DFT results

B5P2As2Sb in No. 44, Ga_{B} (next to 2 As and 2 Sb), on 1 of 25 sublattice sites by hybrid DFT (HSE06) => calculated largest energy gap near the Fermi level 0.847 eV, calculated energy separation between the highest filled and lowest empty states 0.847 eV
AlBNP in Pmc21, neutral Al vacancy, 64-atom cell by hybrid DFT (HSE06) (remark: doubtful: the moment doesn't fit the electron count, so bands are partly filled on this k-mesh) => calculated largest energy gap near the Fermi level 0.923 eV, calculated energy separation between the highest filled and lowest empty states 0.000 eV, M_tot per cell 1.5 μ_B, maximum local spin moment 0.296 μ_B
2H-vanadium diselenide in No. 194, H_{i}^0, supercell of 24 atoms by HSE06+D3(BJ) => calculated largest energy gap near the Fermi level 0.390 eV, calculated energy separation between the highest filled and lowest empty states 0.390 eV, M_tot per cell 7 μ_B, maximum local spin moment 1.241 μ_B
pyrite-type platinum pernitride, Cd_{Pt}, on 1 of 16 sublattice sites by DD-r2SCANH+SOC => calculated largest energy gap near the Fermi level 0.971 eV, calculated energy separation between the highest filled and lowest empty states 0.000 eV
Cd2SSe in No. 6 by r2SCAN+D3(BJ) => calculated largest energy gap near the Fermi level 1.138 eV, calculated energy separation between the highest filled and lowest empty states 1.138 eV
3R-CuCNS, Te_{S}, on 1 of 8 sublattice sites by r2SCAN0 => calculated largest energy gap near the Fermi level 4.059 eV, calculated energy separation between the highest filled and lowest empty states 4.059 eV; vs measured: CuCNS (β, R3m): optical gap 3.6 eV (p-type, absorption edge at 345 nm, diffuse reflectance)
Ba3Ca3As2P4 in P-62m, Ga substituting for As, 1 in 6 by hybrid DFT (HSE06) => calculated largest energy gap near the Fermi level 0.821 eV, calculated energy separation between the highest filled and lowest empty states 0.821 eV, M_tot per cell 2 μ_B, maximum local spin moment 0.393 μ_B
Cd2HgSe2Te in Cm, As substituting for Se (site 3 of 4), 1 in 12 by hybrid DFT (HSE06) => calculated largest energy gap near the Fermi level 0.741 eV, calculated energy separation between the highest filled and lowest empty states 0.000 eV
AlAsO4 (aluminium arsenate) in No. 65 by DFT (PBEsol) => calculated largest energy gap near the Fermi level 1.471 eV, calculated energy separation between the highest filled and lowest empty states 1.471 eV
NbCl2BrI in Immm, F substituting for Cl, 1 in 12 by DD-RSH-CAM => calculated largest energy gap near the Fermi level 2.612 eV, calculated energy separation between the highest filled and lowest empty states 2.612 eV
InAlAsSb in No. 156 by hybrid DFT (HSE06) => calculated largest energy gap near the Fermi level 0.395 eV, calculated energy separation between the highest filled and lowest empty states 0.395 eV
WSe2, Sc substituting for W in a sheet, 25% Sc by hybrid DFT (HSE06) => calculated largest energy gap near the Fermi level 0.714 eV, calculated energy separation between the highest filled and lowest empty states 0.000 eV
Ga2Se2Te in I41md, As substituting for Te, 1 in 6 by hybrid DFT (HSE06) => calculated largest energy gap near the Fermi level 1.267 eV, calculated energy separation between the highest filled and lowest empty states 1.267 eV, M_tot per cell 1 μ_B, maximum local spin moment 0.459 μ_B
Zn2Cr3GaSe8 in No. 166, Ga_{Cr}^0, supercell of 28 atoms by hybrid DFT (HSE06) (remark: not the ground state) => calculated largest energy gap near the Fermi level 1.075 eV, calculated energy separation between the highest filled and lowest empty states 1.075 eV, M_tot per cell 15 μ_B, maximum local spin moment 3.126 μ_B
epsilon-indium(III) sulfide, Y_{In}, 6.25% Y substitution by RS-DDH => calculated largest energy gap near the Fermi level 1.622 eV, calculated energy separation between the highest filled and lowest empty states 1.622 eV; vs measured: undoped In2S3 (β, I41/amd): band gap 2.1 eV (indirect)
CdZn7S6Se2 in No. 156 by hybrid DFT (HSE06) => calculated largest energy gap near the Fermi level 2.506 eV, calculated energy separation between the highest filled and lowest empty states 2.506 eV
Fr3IrF6 in Fm-3m, neutral O interstitial, 30-atom cell by RS-DDH => calculated largest energy gap near the Fermi level 4.352 eV, calculated energy separation between the highest filled and lowest empty states 0.222 eV, M_tot per cell 2 μ_B
RaSrHfSnO6 in No. 216, Nb_{Hf}, on 1 of 4 sublattice sites by DFT (r2SCAN) (remark: doubtful: the run may have ended in a false, metastable or unconverged electronic or spin state) => calculated largest energy gap near the Fermi level 3.955 eV, calculated energy separation between the highest filled and lowest empty states 0.000 eV
KAs4O6Br in No. 191 by hybrid DFT (HSE06) => calculated largest energy gap near the Fermi level 4.216 eV, calculated energy separation between the highest filled and lowest empty states 4.216 eV
KNaSn2Cl6 in No. 146, Na_{Sn}^0 (6-fold site), supercell of 30 atoms by DFT (r2SCAN) => calculated largest energy gap near the Fermi level 2.380 eV, calculated energy separation between the highest filled and lowest empty states 0.386 eV
modified spinel zinc silicate by DFT-LDA => calculated largest energy gap near the Fermi level 2.292 eV, calculated energy separation between the highest filled and lowest empty states 2.292 eV; vs measured: Zn2SiO4 (willemite, R-3): band gap 5.4 eV
NaGaGeO4 in No. 82 by DFT-LDA => calculated largest energy gap near the Fermi level 3.207 eV, calculated energy separation between the highest filled and lowest empty states 3.207 eV
LiTlPb2O6 in No. 146 by hybrid DFT (HSE06) => calculated largest energy gap near the Fermi level 1.135 eV, calculated energy separation between the highest filled and lowest empty states 1.135 eV
RbCdZrF7 in Cmcm, K substituting for Rb, 1 in 4 by hybrid DFT (HSE06) => calculated largest energy gap near the Fermi level 7.442 eV, calculated energy separation between the highest filled and lowest empty states 7.442 eV
CsPSSe2 in No. 71, Bi_{Se}, on 1 of 16 sublattice sites by RS-DDH => calculated largest energy gap near the Fermi level 1.733 eV, calculated energy separation between the highest filled and lowest empty states 1.733 eV, M_tot per cell 1 μ_B, maximum local spin moment 0.289 μ_B
Al5P4Sb in I-4, Sn substituting for P, 1 in 16 by DD-RSH-CAM (remark: doubtful) => calculated largest energy gap near the Fermi level 0.796 eV
AgInSe2 in R-3m, Be substituting for In, 1 in 7 by DFT (r2SCAN) => calculated largest energy gap near the Fermi level 0.394 eV, calculated energy separation between the highest filled and lowest empty states 0.000 eV; vs measured: undoped AgInSe2 (chalcopyrite, I-42d): band gap 1.24 eV (300 K)
SrSnP2O8 in No. 147 by DFT (r2SCAN) => calculated largest energy gap near the Fermi level 4.725 eV, calculated energy separation between the highest filled and lowest empty states 4.725 eV; vs measured: SrSnP2O8 (phase not stated): optical gap 3.76 eV (UV absorption edge, UV-Vis absorption)
Cs2RuCl2Br4 in No. 139, V_{Cl}^0, supercell of 36 atoms by hybrid DFT (HSE06) (remark: doubtful) => calculated largest energy gap near the Fermi level 0.698 eV
In3Al2Sb5 in Cm, neutral Al-on-In antisite (site 1 of 2), 30-atom cell by hybrid DFT (HSE06) => calculated largest energy gap near the Fermi level 1.043 eV, calculated energy separation between the highest filled and lowest empty states 1.043 eV
LaAgMo2O8 (silver lanthanum molybdate) in No. 82 by DD-RSH-CAM => calculated largest energy gap near the Fermi level 5.470 eV, calculated energy separation between the highest filled and lowest empty states 5.470 eV
PbSn2ZnS4 in P1, Cu substituting for Zn, 1 in 4 by PBEsol+D3(BJ) => calculated largest energy gap near the Fermi level 0.826 eV, calculated energy separation between the highest filled and lowest empty states 0.000 eV